Simulation summary

[DFT (r2SCAN)] SnMgCaO4 (Imma, No. 74): ΔH_f = -2.6 eV per atom
[DFT (r2SCAN)] LiAgTcCl6 (P-31c): ΔH_f = -1.2 eV per atom
[DFT (r2SCAN)] ScPtCuSn (F-43m): ΔH_f = -0.7 eV per atom
[DFT (r2SCAN)] Ga2Nb2Ta (P4/mbm, No. 127): ΔH_f = -0.4 eV per atom
[r2SCAN+rVV10] Ag2I2Cl5 (C2/m, No. 12): ΔH_f = -0.4 eV per atom
[r2SCAN+rVV10] FeC6N6H4 (P21/c, No. 14): ΔH_f = 0.2 eV per atom
[DFT (r2SCAN)] BaLa2Rh (R-3m): ΔH_f = -0.4 eV per atom
[r2SCAN+rVV10] TlICl4 (Fddd, No. 70): ΔH_f = -0.7 eV per atom
[r2SCAN+rVV10] C22H12S4 (P-1, No. 2): ΔH_f = 0.1 eV per atom
[r2SCAN+rVV10] ZrPbBr6 (C2/m, No. 12): ΔH_f = -1.4 eV per atom
[DFT (r2SCAN)] ZnAuY2 (P4/mmm, No. 123): ΔH_f = -0.7 eV per atom
[DFT (r2SCAN)] In4AuLa5 (P4/mmm, No. 123): ΔH_f = -0.7 eV per atom
[DFT (r2SCAN)] PtMgBa3O6 (R-3c, No. 167): ΔH_f = -2.4 eV per atom
[r2SCAN+rVV10] C18H14Cl2OTi (P-1, No. 2): ΔH_f = -0.2 eV per atom
[r2SCAN+rVV10] C9H16B10N2 (P-1, No. 2): ΔH_f = -0.1 eV per atom
[DFT (r2SCAN)] Mn4GeC2As (P-6m2): ΔH_f = 0.0 eV per atom
[DFT (r2SCAN)] Rh4Mn3Nb (P4/mmm, No. 123): ΔH_f = -0.5 eV per atom
[DFT (r2SCAN)] BaCoN (Pnma): ΔH_f = -0.6 eV per atom
[r2SCAN+rVV10] C2H4LiN5O6 (C2/c, No. 15): ΔH_f = -0.5 eV per atom
[DFT (r2SCAN)] RuSmBa2O6 (Fm-3m, No. 225): ΔH_f = -2.7 eV per atom
[DFT (r2SCAN)] La2Zn3Ga4Al (P-4m2): ΔH_f = -0.6 eV per atom
[r2SCAN+U] Fe4O3F5 (Imm2): ΔH_f = -2.2 eV per atom
[r2SCAN+rVV10] C15H15N5O2 (P-1): ΔH_f = 0.0 eV per atom
[r2SCAN+rVV10] C10H20O4 (P-1, No. 2): ΔH_f = -0.4 eV per atom
[DFT (r2SCAN)] CdLiF3 (P6322, No. 182): ΔH_f = -2.7 eV per atom
[DFT (r2SCAN)] Sr2P3 (Pnna): ΔH_f = -1.0 eV per atom
[r2SCAN+rVV10] Bi2Ba6AsS (P21/c, No. 14): ΔH_f = -1.4 eV per atom
[DFT (r2SCAN)] CuNi5Ti4 (P4/mmm, No. 123): ΔH_f = -0.3 eV per atom
[r2SCAN+rVV10] C12H16O4 (P-1, No. 2): ΔH_f = -0.3 eV per atom
[DFT (r2SCAN)] Pd2LaSi (Pnma, No. 62): ΔH_f = -0.9 eV per atom
[DFT (r2SCAN)] Zr6C2N (P42/mnm, No. 136): ΔH_f = -0.9 eV per atom
[DFT (r2SCAN)] AuAg3Y4 (P4/mmm, No. 123): ΔH_f = -0.5 eV per atom